Crystal & Space group & System & Functional & Remark & ¹⁷⁷Hf Fermi contact hyperfine interaction [MHz] & Axial part (A∥ − A$_{iso}$)/2 of the ¹⁷⁷Hf hyperfine tensor [MHz] \\
\hline
monoclinic HfO$_2$ & P2$_1$/c & Li$_{\mathrm{i}}$–Si$_{\mathrm{Hf}}$ center, charge 0, spin 1/2, about C1 symmetry, nucleus: Hf with 7 O at 2.04 to 2.24 Å, 3.37 Å from the atom with the most spin & HSE06 hybrid DFT & this charge is never the stable one; the isotropic part lacks core polarization & 13.0 & 0.97 \\